Simulation summary

| Compound | Symmetry | Functional | Density of electronic states g(E) within roughly 0.2 eV on either side of the Fermi level [states/eV per atom] | G_Hill [GPa] | Polycrystalline Young's modulus (Hill) [GPa] | ΔE (vs. Imm2 phase) [meV/atom] | ν (Hill average) | Aggregate compressional wave velocity VP [km/s] |
|---|---|---|---|---|---|---|---|---|
| LaZnGa | C2/m, monoclinic | PBEsol | 0.489 | 43.05 | 105.0 | -4.27 | 0.220 | 4.136 |